First-principles data

[DFT-HSE06] BrCs₂F₅KMo (I4mm), +3% biaxial strain in the (001) plane: net magnetic moment μ = 0.30 μB per atom
[optB88-vdW] Ca₂CuIrN₂ (Pmmm): lowest q = 0 optical phonon frequency ν_opt (minus sign if imaginary) = 55.22 1/cm